DFT results

* tetragonal AgLiPdY$_3$ (space group No. 139): optB88-vdW (remark: doubtful: it includes the strain energy of another functional's geometry) energy relative to the composition-weighted average of Y$_3$PdAg$_2$ and Y$_3$PdLi$_2$ in their P4/mmm forms -11.40 meV/atom